Simulation summary

the gas-phase ligand exchange Rh(CH2CHCH2)(CO)2 + SiCl(CH3)3 → RhCl(CO)2 + Si(CH2CHCH2)(CH3)3; ωB97M-V//ωB97X-D3(BJ); Eckart tunneling correction factor for the highest transition state at 100 °C 1; Eckart tunneling correction factor for the highest transition state at 200 °C 1; Eckart tunneling correction factor for the highest transition state at 300 °C 1; Eckart tunneling correction factor for the highest transition state at 400 °C 1
gas-phase abstraction Al(CH3CH(CH3)O)(CH3)2 + O → Al(CH3CH(CH3)O)(CH2)(CH3) + OH; ωB97M-V//ωB97X-D3(BJ); Eckart tunneling correction factor for the highest transition state at 100 °C 1; Eckart tunneling correction factor for the highest transition state at 200 °C 1; Eckart tunneling correction factor for the highest transition state at 300 °C 1; Eckart tunneling correction factor for the highest transition state at 400 °C 1
vapor-phase ligand metathesis of SnCl$_{4}$ with BBr$_{3}$ giving SnBrCl$_{3}$ and BBr$_{2}$Cl; ωB97M-V//ωB97X-D3(BJ); Eckart tunneling correction factor for the highest transition state at 100 °C 1; Eckart tunneling correction factor for the highest transition state at 200 °C 1; Eckart tunneling correction factor for the highest transition state at 300 °C 1; Eckart tunneling correction factor for the highest transition state at 400 °C 1
the gas-phase oxidative addition RuH2(PF3)3 + SiH2Cl2 → RuH2(SiH2Cl)Cl(PF3)3; ωB97M-V//ωB97X-D3(BJ); Eckart tunneling correction factor for the highest transition state at 100 °C 1; Eckart tunneling correction factor for the highest transition state at 200 °C 1; Eckart tunneling correction factor for the highest transition state at 300 °C 1; Eckart tunneling correction factor for the highest transition state at 400 °C 1
the gas-phase protolysis AlH(CH3)2 + (CH3)2NNH2 → AlH(CH3N(CH3)NH)(CH3) + CH4; ωB97M-V//ωB97X-D3(BJ); Eckart tunneling correction factor for the highest transition state at 100 °C 3.1; Eckart tunneling correction factor for the highest transition state at 200 °C 2.1; Eckart tunneling correction factor for the highest transition state at 300 °C 1.7; Eckart tunneling correction factor for the highest transition state at 400 °C 1.5
Ta(CH$_{3}$)$_{3}$Cl$_{2}$ + N$_{2}$H$_{4}$ → Ta(NH$_{2}$NH)(CH$_{3}$)$_{3}$Cl + HCl (gas-phase protonolysis); ωB97M-V//ωB97X-D3(BJ); Eckart tunneling correction factor for the highest transition state at 100 °C 1; Eckart tunneling correction factor for the highest transition state at 200 °C 1; Eckart tunneling correction factor for the highest transition state at 300 °C 1; Eckart tunneling correction factor for the highest transition state at 400 °C 1
SiBr$_{3}$I + HI → SiBr$_{2}$I$_{2}$ + HBr (gas-phase protonolysis); ωB97M-V//ωB97X-D3(BJ); Eckart tunneling correction factor for the highest transition state at 100 °C 1.1; Eckart tunneling correction factor for the highest transition state at 200 °C 1.1; Eckart tunneling correction factor for the highest transition state at 300 °C 1.1; Eckart tunneling correction factor for the highest transition state at 400 °C 1
the gas-phase abstraction SiH(N(CH3)2)3 + NH2 → SiH(N(CH2)(CH3))(N(CH3)2)2 + NH3; ωB97M-V//ωB97X-D3(BJ); Eckart tunneling correction factor for the highest transition state at 100 °C 2; Eckart tunneling correction factor for the highest transition state at 200 °C 1.5; Eckart tunneling correction factor for the highest transition state at 300 °C 1.3; Eckart tunneling correction factor for the highest transition state at 400 °C 1.2
gas-phase oxygen transfer Ru(CH3)Cp(CO) + N2O → RuO(CH3)Cp(CO) + N2; ωB97M-V//ωB97X-D3(BJ) (remark: spin-contaminated); singlet-path transmission coefficient κ (Eckart tunneling, highest TS, 100 °C) 2.1; singlet-path transmission coefficient κ (Eckart tunneling, highest TS, 200 °C) 1.6; singlet-path transmission coefficient κ (Eckart tunneling, highest TS, 300 °C) 1.3; singlet-path transmission coefficient κ (Eckart tunneling, highest TS, 400 °C) 1.2
Ta(CH$_{3}$)$_{3}$Cl$_{2}$ + CH$_{3}$OH → Ta(CH$_{3}$O)(CH$_{3}$)$_{2}$Cl$_{2}$ + CH$_{4}$ (gas-phase protonolysis); ωB97M-V//ωB97X-D3(BJ); Eckart tunneling correction factor for the highest transition state at 100 °C 2.7; Eckart tunneling correction factor for the highest transition state at 200 °C 1.8; Eckart tunneling correction factor for the highest transition state at 300 °C 1.5; Eckart tunneling correction factor for the highest transition state at 400 °C 1.3
vapor-phase ligand metathesis of MoO$_{2}$Br$_{2}$ with Ga(CH$_{3}$)$_{3}$ giving MoO$_{2}$(CH$_{3}$)Br and Ga(CH$_{3}$)$_{2}$Br; ωB97M-V//ωB97X-D3(BJ); Eckart tunneling correction factor for the highest transition state at 100 °C 1; Eckart tunneling correction factor for the highest transition state at 200 °C 1; Eckart tunneling correction factor for the highest transition state at 300 °C 1; Eckart tunneling correction factor for the highest transition state at 400 °C 1
oxidative addition RhCl(CO)(g) + H$_{2}$S(g) → RhH(SH)Cl(CO)(g); ωB97M-V//ωB97X-D3(BJ); singlet-path transmission coefficient κ (Eckart tunneling, highest TS, 100 °C) 1; singlet-path transmission coefficient κ (Eckart tunneling, highest TS, 200 °C) 1; singlet-path transmission coefficient κ (Eckart tunneling, highest TS, 300 °C) 1; singlet-path transmission coefficient κ (Eckart tunneling, highest TS, 400 °C) 1